orthorhombic GaMg₂SbN₄ (Pmn2₁, #31), Ga antisite on the Mg site (GaMg) by HSE06 => ε(+/0) − E_v 2.61 eV, E_c − ε(+/0) 0.03 eV
MgHgZn2S4 (I-42m), Hg vacancy by r2SCAN with HSE06 band edges (remark: further charges may be stable) => ε(2+/0) − E_v 0.61 eV, E_c − ε(2+/0) 2.07 eV, ε(−/2−) − E_v 1.33 eV, E_c − ε(−/2−) 1.34 eV